Crystal & Symmetry & Method & Remark & Formation energy from the elements [eV atom⁻¹] \\
\hline
Mo2Co3Ni3 & Pmmm & PBEsol & - & 0.0 \\
Cs2LiSbBr6 & Amm2 & PET-MAD-S 1.6 (machine-learned potential) & - & -1.6 \\
LuSi2TaO8 & I-4 & MACE-MPA-0+D3(BJ) (machine-learned potential) & - & -3.2 \\
Li2Au3F6 & C2/m & PBEsol & doubtful: it includes the strain energy of another functional's geometry & -1.2 \\
Cr3RuCN3 & P3m1 & PBEsol & - & -0.3 \\
GeSiCSn & P-4m2 & PET-OMat-S (machine-learned potential) & - & 0.5 \\
Y3AsSe3 & R3m & WC & doubtful: it includes the strain energy of another functional's geometry & -1.1 \\
HfSiC2 & P3m1 & AM05 & doubtful: it includes the strain energy of another functional's geometry & -0.1 \\
L11 PtAg & R-3m & MACE-MPA-0 (machine-learned potential) & - & 0.0 \\
ordered Zr0.5Hf0.5C & Pmmn & TPSS & doubtful: it includes the strain energy of another functional's geometry & -1.1 \\
Ru3Rh & R-3m & LDA & doubtful: it includes the strain energy of another functional's geometry & 0.1 \\
InAlAsSb & R3m & PET-OMat-S (machine-learned potential) & - & -0.2 \\
InBAs2 & R3m & r2SCAN & - & 0.2 \\
Ga4PAs2Sb & P3m1 & PBEsol & - & -0.2 \\
ordered MgTe0.75Se0.25 & P-43m & revTPSS & - & -1.0 \\
ordered HgS0.5Se0.5 & P3m1 & PET-MAD-S 1.6 (machine-learned potential) & - & -0.2 \\